Simulation summary

hybrid DFT (HSE06) gives Ag3Rb3P2 (space group R-3m) an average volume per atom of 30 Å3/atom.